Computed values

Compound  Space group  System  Functional  Remark  Result
one Ir adatom on the Al(111) surface biaxially compressed by 1.5%  -  -  transition-state theory on PBEsol  not checked against measurements; the prefactor is assumed, and may be tenfold off  rate per path of hopping in the easiest direction (25 °C) 4e+08 s⁻¹; rate per path of hopping in the easiest direction (100 °C) 3.5e+09 s⁻¹; rate per path of hopping in the easiest direction (250 °C) 4.4e+10 s⁻¹; rate per path of hopping in the easiest direction (400 °C) 2e+11 s⁻¹
reactant complex of the gas-phase protolysis Si(CH3)3(N(CH3)2) + CH3C(O)OH → Si(CH3)3(OC(CH3)(O)) + HN(CH3)2  -  singlet  PBE0-D3(BJ)//ωB97X-D3(BJ)  not checked against measurements  enthalpy at 298 K relative to the separated reactants -47.2 kJ/mol
α-cristobalite SiO₂(101) surface with 4.9 single silanol groups per nm²  -  Al atom (in C2H4Al; bonded to 2 C, and to 2 O of the surface) of the adsorbed product of the step O-AlEt2* → O-Al(CH2CH2)* + C2H6 (earlier: AlEt3 monomer binds at O-H and loses Et as C2H6), coverage 0.61 per nm²  r2SCAN on r2SCAN+rVV10 geometries  the product may have lower forms  Bader charge of Al (ground state) 2.36 e; Bader charge of Al (with the core hole, counting its charge) 2.51 e; adsorbate's gain of Bader electrons with the core hole (which overstates the charge transfer) 0.29
4H-SiC  P63mc  N on C's site next to O on C's site, 4H polytype, charge -1, on the C site with 4 Si at 1.89 Å and the C site with 4 Si at 1.88 to 1.90 Å, atom: O with 2 Si at 1.64 to 1.66 Å, part of the defect  HSE06 ΔSCF on r2SCAN geometries  such values missed their lab check  core-level O 1s binding-energy shift (relative to O on C's site at charge +2) -3.77 eV
h-boron nitride  P6₃/mmc, hexagonal  Mg dopant on a B site neighboring a C dopant on a N site, at the measured lattice, charge 0, atom: B with 2 N at 1.42 to 1.47 Å and 1 C at 1.47 Å, 1.5 Å from the defect  r2SCAN ΔSCF  such values missed their lab check, which had only other elements  core-level B 1s binding-energy shift (relative to the perfect crystal) -1.01 eV; initial-state part of the B 1s shift (relative to the perfect crystal) -0.66 eV; final-state (screening) part of the B 1s shift (relative to the perfect crystal) -0.35 eV
the reaction AlH(CH3)2* → AlH(CH3)* + CH3* on Al-terminated θ-CuAl2(001) precovered with 2.2 hfac per nm²  -  1.83 nm² cell, hfac: hexafluoroacetylacetonate  harmonic transition-state theory on rev-vdW-DF2  this method missed its lab check on clean surfaces' barriers; counts from the reactant's rearranged layer; the search may have missed a lower arrangement of the layer  log10 of the reaction probability per collision from the gas (300 °C, if the layer doesn't block it) 0.0
protonolysis reaction GeCl₄(g) + HN(CH₃)₂(g) → GeCl₃N(CH₃)₂(g) + HCl(g)  -  -  CCSD(T)//ωB97X-D3(BJ)  the same calculation in ωB97M-V missed its lab check on activation energies; the saddle lies below the separated products; its basis overbinds saddles with such heavy atoms, so the barrier is probably too low  activation enthalpy at 298 K (from separated reactants, singlet path) 18.9 kJ/mol
CHCCHO on Rh(100)  -  -  detailed balance with unit sticking on RPBE//rev-vdW-DF2  the same calculation in rev-vdW-DF2 missed its lab check on binding energies  log10 of the desorption rate constant in s⁻¹ (200 °C) -8.8; log10 of the desorption rate constant in s⁻¹ (300 °C) -3.9; log10 of the desorption rate constant in s⁻¹ (400 °C) -0.5
N on O's site near the interface of SiO2 on Si(001)  -  1.3 Å into the amorphous SiO2 from interface 2, at a site bonded to 2 Si  HSE06  one site in one model  net spin moment (charge state 0) 1 μB; length of the N atom's shortest bond, to Si (charge state 0) 1.718 Å; intrinsic atomic orbital (IAO) charge of the N atom (charge state 0) -0.80 e; largest Hirshfeld spin of one atom, on N (charge state 0) 0.71 μB
aqueous conversion of [Mn(C2H3O2)2(H2O)3] (distorted octahedral, sextet, ligand bound by 3 carboxyl O) to [Mn(C2H3O2)2(H2O)2] (octahedral, sextet, ligand bound by 4 carboxyl O)  -  balanced by liquid water; ligand, in any protonation state: acetate  ωB97M-V/SMD//B3LYP-D4 with no outer waters  not checked against measurements  standard Gibbs energy change at 25 °C 0.4 kJ/mol
an N dangling bond (backed by two Si and one Al) with added F near the interface of Si3N4 on the polar faces of Al0.25Ga0.75N  -  1.1 Å into the amorphous Si3N4 from interface 1, the metal face, (0001), of Al0.25Ga0.75N against Si3N4  r²SCAN  one site in one model; the carrier is trapped on other atoms nearby; the site was built around H, so may be tight; a lower structure may be missing; a nearby site is lower; a lower state of another sort isn't counted; not checked against measurements  binding energy (positive if bound) relative to a free F atom (charge 0 before and after) 1.69 eV; binding energy (positive if bound) relative to a free F atom (Fermi level at the VBM of Al0.25Ga0.75N) 1.69 eV
polar Pca2_1 Hf₀.₅Zr₀.₅O₂(001) slab between the (110) faces of two tantalum electrodes shorted together  -  8 cation planes thick, ordered alloy, bcc Ta strained to fit the film, abrupt single-domain model, polarization counted from cubic fluorite, polarized from bottom to top, with one O moved from the film's outermost layer into the electrode at the top interface, one per 79 Å², neutral cell, planes counted from the interface that the polarization points away from  r2SCAN+rVV10  not checked against measurements  density of states at the Fermi level in cation plane 1 0.14 per eV per cation; density of states at the Fermi level in cation plane 2 0.0091 per eV per cation; density of states at the Fermi level in cation plane 3 0.00057 per eV per cation; density of states at the Fermi level in cation plane 4 5.7e-05 per eV per cation; density of states at the Fermi level in cation plane 5 0.00010 per eV per cation; density of states at the Fermi level in cation plane 6 0.0013 per eV per cation
monoclinic HfO2  P21/c  Sr on Hf's site next to W on Hf's site, in its lowest form at each charge  DD-r2SCAN  not checked against measurements  transition level above valence band (-1/-2) 4.37 eV; pressure coefficient of the transition level's height above the valence band (-1/-2) 34 meV/GPa; pressure coefficient of the transition level's depth below the conduction band (-1/-2) -26 meV/GPa
reaction Ti(HN(CH3)2)(N(CH3)2)(NH2)(Cp)* → Ti(N(CH3)2)(NH2)(Cp)* + HN(CH3)2* on N/Ti-terminated TiN(100)  -  -  optB88-vdW//rev-vdW-DF2  the same calculation in rev-vdW-DF2 missed its lab check  activation barrier from the adsorbed reactant 0.32 eV
hydroxylated wurtzite ZnO(0001) slab carrying 5.6 bridging OH groups per square nanometer  -  band of the rock of CH3 bonded to Si (the 3rd highest in wavenumber of 3 such; one mode per cell) at the reacting site after the step O-H* + SiMe3(NMe2) → O-SiMe3* + HNMe2, 1.1 nm² cell  PBEsol  not checked against measurements; the slab has an unscreened polarization field; the product may have lower forms; rough, from few k-points  infrared intensity (per cell, summed over both in-plane directions) 11 km/mol
hexagonal gallium nitride  -  Sc dopant on a Ga site neighboring a Cd dopant on a Ga site, charge 0, spin 1/2, about Cs symmetry, nucleus: N with 2 Ga at 1.89 Å, 1 Sc at 2.04 Å and 1 Cd at 2.14 Å, 3.49 Å from the atom with the most spin  HSE06  -  principal ¹⁴N hyperfine value (smallest in size) -1.92 MHz; principal ¹⁴N hyperfine value (middle in size) -1.98 MHz; principal ¹⁴N hyperfine value (largest in size) 8.59 MHz; core-polarization part of the isotropic ¹⁴N hyperfine coupling -3.48 MHz
amorphous ternary oxide containing indium and zinc in a mole ratio of 1 to 5  -  In atom (bonded to 5 O; 2.79 Å from the defect) at interstitial H (charge -1; as H on metal; nearest metals In at 1.8 Å, Zn at 2.7 Å, In at 2.8 Å, Zn at 2.9 Å and Zn at 2.9 Å)  r²SCAN  such values missed their lab check, which had only other elements; a learned potential made the glass; usually not the lowest form at this charge; includes a lasting rearrangement of the glass  quadrupole coupling C_Q of ¹¹⁵In -157 MHz; field-gradient asymmetry η 0.42
alpha-alumina  -  Cu at an interstitial site neighboring a Zn dopant on an Al site, charge +1, spin 1/2, about C1 symmetry  PBEsol on HSE06 geometries  -  net spin on all the Al atoms 0.01 electrons; net spin on all the Cu atoms 0.56 electrons; net spin on all the O atoms 0.43 electrons; net spin on all the Zn atoms 0.00 electrons
Si–C bond scission in Si(OH)₃-CH₃, a molecular model of low-k organosilicate glass, via acidic hydrolysis with H₃O⁺ in water  -  no further explicit waters, etchant at 1 mol/L, direct path with no adduct  B3LYP-D4/C-PCM  this method missed its lab check; a structure keeps a stray imaginary mode; with so few waters the barrier may be far off  Gibbs energy rise at 25 °C (between the two points that set ωB97M-V's barrier) 135.9 kJ/mol
zinc-blende aluminum phosphide  F-43m, cubic  Ca dopant on an Al site  DD-RSH-CAM  this method missed its lab check  transition level above valence band (+1/0) 0.34 eV; transition level below conduction band (+1/0) 2.15 eV; transition level above valence band (0/-1) 0.72 eV; transition level below conduction band (0/-1) 1.77 eV
periclase (magnesium oxide)  -  H at an interstitial site neighboring an Al dopant on a Mg site, charge +1, spin 1/2, about Cs symmetry  r2SCAN on HSE06 geometries  this charge is never the stable one  net spin on all the Al atoms 0.00 electrons; net spin on all the H atoms 0.49 electrons; net spin on all the Mg atoms 0.02 electrons; net spin on all the O atoms 0.48 electrons
reaction Cu(CF2C(O)CHC(CF3)O)(hfac)* → Cu(CF2C(O)CHC(CF3)O)* + hfac* on Al/Cu-terminated η2-CuAl(001) (axes b < c < a)  -  hfac: hexafluoroacetylacetonate  harmonic transition-state theory on RPBE//rev-vdW-DF2  only an estimate, as no saddle converged; further bonds break past the saddle  log10 of the forward rate constant in s⁻¹ (200 °C) 13.0; log10 of the forward rate constant in s⁻¹ (300 °C) 13.1; log10 of the forward rate constant in s⁻¹ (400 °C) 13.1; log10 of the backward rate constant in s⁻¹ (300 °C, per site at unit coverages) 8.7
(0001)-oriented wurtzite AlN between shorted (111)-oriented platinum electrodes  -  8 cation planes thick, fcc Pt strained to fit the film, abrupt single-domain model, with 1/3 H added for each outermost cation at its top interface, polarized away from the top interface  LDA on r2SCAN+rVV10 geometries  not checked against measurements; an electrode reconstructed; an electrode reconstructed in the reference capacitor  shift of the top interface's electron barrier from the stoichiometric interface's -0.09 eV
H-terminated Si(001)-(2×1) except at the reaction site  -  reaction B(CH3)3(g) → B(CH3)2* + CH3* (dissociative adsorption) at neighbouring atoms of two dimers in one row (bare Si and bare Si), 2.36 nm² cell  RPBE//r2SCAN+rVV10  not checked against measurements  adsorption energy before reaction (negative if bound) 0.16 eV; reaction energy (from the separated reactants to the product) -1.58 eV
orthorhombic Pca21 HfO₂ in which Y atoms clustered next to one another take 12.5% of the metal sites and 3.12% of the O atoms are removed to balance the charge  -  stress-free, Hf28Y4O62 cell  r2SCAN+rVV10  -  mean Bader charge of Hf 2.73 e; mean Bader charge of O -1.38 e
ruthenium monosilicide (RuSi)  Pm-3m, cubic  under a constant hydrostatic tension of 2 GPa, in tension along [111], other stresses relaxed, stress and strain counted from the hydrostatic state  r²SCAN  -  transverse strain (perpendicular to the load and to [1-10], at 1% tensile strain) -0.4 %; transverse strain (perpendicular to the load and to [1-10], at 2.5% tensile strain) -0.9 %; transverse strain (perpendicular to the load and to [1-10], at 5% tensile strain) -1.6 %
reaction Zr(MeCp)2* → Zr(cyclo[C(CH3)CHCCHCH])(MeCp)* + H* on Al-terminated D023-ZrAl3(110)  -  -  harmonic transition-state theory on RPBE//rev-vdW-DF2  an adsorbate's ring lies on the surface, and has nearly left its metal; the barrier may be too low, as DFT didn't follow the whole path  log10 of the backward rate constant in s⁻¹ (300 °C, per site at unit coverages) 2.7
free-standing (001) slab of polar orthorhombic (Pca21) Hf₀.₅Zr₀.₅O₂ with 6 cation layers  -  polar axis c, Hf and Zr in alternate planes, 1×2 cell, with 2 × (OH⁻ added on the positive face and H⁺ added on the negative face), doped with 2 Lu for Hf and 1 O vacancy per 53 Å² cell, dopants in the middle layers  r2SCAN+rVV10  not checked against measurements  mean change on doping in the bond vectors of cation layer 1 (counted from the polarization's positive face) 0.03 Å; mean change on doping in the bond vectors of cation layer 2 (counted from the polarization's positive face) 0.04 Å; mean change on doping in the bond vectors of cation layer 3 (counted from the polarization's positive face) 0.17 Å; mean change on doping in the bond vectors of cation layer 4 (counted from the polarization's positive face) 0.31 Å; mean change on doping in the bond vectors of cation layer 5 (counted from the polarization's positive face) 0.49 Å; mean change on doping in the bond vectors of cation layer 6 (counted from the polarization's positive face) 0.48 Å
Tl-substituted SiGe (F-43m, 1.56% Tl occupancy on the Si site, 3.7×10²⁰ cm⁻³)  -  ordered alloy, periodically repeated neutral dopants, lattice constants fixed at the undoped r2SCAN values, no SOC  LAK on r2SCAN geometries  the same calculation in HSE06 missed its lab check; the mass is rough, as the band is strongly mixed  optical effective mass of the holes 0.366 m_e; unscreened plasma energy 1.18 eV
clean Cu(111)  -  surface Cu atom (bonded to 9 Cu, and to N of the adsorbate; 0.3 Å above the adsorbate-free surface's top heavy atom; one of 2 alike) beside intact adsorbed Zr(NMe2)4, coverage 0.67 per nm²  r2SCAN ΔSCF on r2SCAN+rVV10 geometries  its lab check passed, but had no case like this  core-level Cu 2p3/2 binding energy (from the Fermi level, calibrated to one measured line) 932.60 eV; core-level Cu 2p3/2 binding-energy shift (relative to the substrate's own line) -0.21 eV; initial-state part of the Cu 2p3/2 shift (relative to the substrate's own line) -0.10 eV; final-state (screening) part of the Cu 2p3/2 shift (relative to the substrate's own line) -0.11 eV
bixbyite yttrium oxide  -  Si dopant on an Y site, charge 0, spin 1/2, on the Y site with 6 O at a mean 2.28 Å, about C1 symmetry, nucleus: O with 4 Y at 2.21 to 2.30 Å, 4.17 Å from the atom with the most spin  DD-PBE0 on HSE06 geometries  this charge is never the stable one; the sign means little, as η is near 1  quadrupole coupling eQVzz/h of ¹⁷O 0.81 MHz
hafnon (hafnium silicate)  -  Ge dopant on a Hf site, net spin 1 μB at charge -1 and 0 μB at charge -2  DD-r2SCAN  one charge is never the lowest (negative U); such values missed their lab check  vertical emission energy if radiative (electron capture at charge -1) 2.16 eV; vertical photoionization energy (electron release from charge -2) 5.33 eV; vertical emission energy if radiative (hole capture at charge -2) 3.25 eV; vertical photoionization energy (hole release from charge -1) 6.42 eV